First-principles data

The band of the rock of CH3 bonded to C (mixed with the twist of CH2 bonded to C and Ga; bend of OH bonded to Ga and Hf; 4 modes per cell) at the reacting site after the step O-H* + GaEt3 → O-GaEt2* + C2H6 on hydroxylated monoclinic HfO2(-111), with 2.3 terminal OH and 2.3 bridging OH per nm² (1.3 nm² cell) was studied in rev-vdW-DF2 (remark: not checked against measurements; the product may have lower forms), where its integrated IR absorption intensity per cell, polarised along the surface normal equals 29 km/mol.

The band of the O-H stretch of hydrogen-bonded OH bonded to Si (one mode per cell) at the reacting site after the step O-H* + Hf(MeCp)2Me(OMe) → O-Hf(MeCp)2Me* + MeOH on hydroxylated (101) face of α-cristobalite SiO2 with 4.9 OH nm⁻² present as single silanols (simulation cell of 1.6 nm²) was studied in DFT-PBEsol (remark: not checked against measurements; the product may have lower forms), where its integrated IR absorption intensity per cell, polarised along the surface normal equals 260 km/mol.

Within DFT-PBEsol, the band of the antisymmetric N-C stretch of CH3 bonded to N (mixed with the rock of CH3 bonded to N; one mode per cell) at the reacting site after the step SiMe3* → SiMe2* + Me* (earlier: SiMe3(NMe2) dissociates at its bond to NMe2) on bare Ru(0001) (1.0 nm² cell) (remark: not checked against measurements; the product may have lower forms) is found to have an integrated IR absorption intensity per cell, polarised along the surface normal of 0.1 km/mol.

The band of the antisymmetric N-H stretch of hydrogen-bonded NH2 bonded to Si (one mode per cell) at the reacting site before the step N-H* + HfCl4 → N-HfCl3* + HCl on amorphous Si3N4 with 4.3 NH2/nm² and 4.3 NH/nm² (simulation cell of 1.2 nm²) was studied in rev-vdW-DF2 (remark: not checked against measurements; one small patch, and a learned potential made the glass), where its integrated IR absorption intensity per cell, polarised along the surface normal equals 0.9 km/mol.

The band of the Al-O stretch of OH bonded to two Al (the higher in wavenumber of 2 such; one mode per cell) at the reacting site after the step O-SiMe3* + TiCl4 → O-TiCl3* + SiMe3Cl (earlier: SiMe3(NMe2) binds at O-H and loses NMe2 as HNMe2) on hydroxylated α-Al2O3(0001) slab bearing 15.3 bridging OH per square nanometer of surface (simulation cell of 1.4 nm²) was studied in DFT-PBEsol (remark: not checked against measurements; the product may have lower forms; less sure, as it couples to atoms that were held; rough, from few k-points), where its infrared band strength per cell, summed over the two in-plane axes equals 100 km/mol.

The band of the C-H stretch of CH bonded to two C and Rh (the lower in wavenumber of 2 such; one mode per cell) at the reacting site after the step RuCp2 → Ru(C5H5)* + C5H5* on bare Rh(111) (1.0 nm² cell) was studied in r²SCAN+rVV10 (remark: not checked against measurements; the product may have lower forms), where its integrated IR absorption intensity per cell, polarised along the surface normal equals 0.4 km/mol.

The band of the rock of CH3 bonded to N (mixed with the skeletal bend at N bonded to two C and two La; the 4th highest in wavenumber of 4 such; one mode per cell) at the reacting site after the step SiMe3(NMe2) → SiMe3* + NMe2* on bare hexagonal-structure La2O3(0001) slab (simulation cell of 1.2 nm²) was studied in DFT-PBEsol (remark: not checked against measurements; the product may have lower forms; rough, from few k-points), where its infrared band strength per cell, summed over the two in-plane axes equals 1.3 km/mol.

The band of the bend of SH bonded to Ge (mixed with the rock of CH3 bonded to Si; one mode per cell) at the reacting site after the step S-H* + SiMe3(NMe2) → S-SiMe3* + HNMe2 on Ge(100)-(2×1) with 0.5 ML SH and 0.5 ML H (one of each on every dimer, SH all on one side of the row) (simulation cell of 1.3 nm²) was studied in rev-vdW-DF2 (remark: not checked against measurements; the product may have lower forms), where its integrated IR absorption intensity per cell, polarised along the surface normal equals 0.8 km/mol.

Within r²SCAN+rVV10, the band of the In-O stretch of OH bonded to Al and In (mixed with the skeletal bend at Al bonded to two C and two O; one mode per cell) at the reacting site after the step O-H* + AlMe3 → O-AlMe2* + CH4 on amorphous InGaZnO4 surface with 6.9 OH groups per nm² (simulation cell of 1.2 nm²) (remark: not checked against measurements; one small patch, and a learned potential made the glass; the product may have lower forms) is found to have an integrated IR absorption intensity per cell, polarised along the surface normal of 0.4 km/mol.

Within DFT-PBEsol, the band of the antisymmetric As-H stretch of AsH2 bonded to Si (one mode per cell) at the reacting site after the step AsH3(g) → AsH2* + H* (at the two atoms of one dimer (bare Si and bare Si)) on 2×1 reconstruction of clean Si0.25Ge0.75(001) (simulation cell of 2.5 nm²) (remark: not checked against measurements; the product may have lower forms) is found to have an integrated IR absorption intensity per cell, polarised along the surface normal of 1.3 km/mol.

The band of the skeletal bend at N bonded to two C and two Mo (mixed with the symmetric Mo-N stretch of N bonded to two C and two Mo; rock of CH3 bonded to N; the higher in wavenumber of 2 such; one mode per cell) at the reacting site after the step SiMe3(NMe2) → SiMe3* + NMe2* on half a monolayer of O in threefold-hollow sites on Mo(110), 2×1 (simulation cell of 1.1 nm²) was studied in DFT-PBEsol (remark: not checked against measurements; the product may have lower forms), where its integrated IR absorption intensity per cell, polarised along the surface normal equals 0.2 km/mol.

Within rev-vdW-DF2, the band of the Si-Si stretch of SiH2 bonded to C and Si (mixed with the motion of the slab's own bonds; one mode per cell) at the reacting site after the step SiH3CH3(g) → SiH2CH3* + H* (at the two atoms of one dimer (bare Si and bare Si)) on clean (2 × 1) Si(001) surface (simulation cell of 2.4 nm²) (remark: not checked against measurements; the product may have lower forms) is found to have an integrated IR absorption intensity per cell, polarised along the surface normal of 0.6 km/mol.